silicon vacancy near the interface of SiO₂ with the (001) surface of relaxed Si₀.₅Ge₀.₅, 3.3 angstroms inside the Si₀.₅Ge₀.₅ from interface 2, at a site with 2 Ge and 2 Si bonds; HSE06 (remark: one site in one model; a nearby site is lower; a lower state of another sort isn't counted; includes a wider rearrangement of the stack; this method missed its lab check); thermodynamic charge transition level ε(0/-1) referenced to the Si₀.₅Ge₀.₅ valence band maximum: 0.39 eV; E_CBM(Si₀.₅Ge₀.₅) − ε(0/-1): 0.54 eV; 0/-1 trap level above the valence band edge of amorphous SiO₂: 4.64 eV; depth of the (0/-1) defect level below the conduction band edge of amorphous SiO₂: 2.83 eV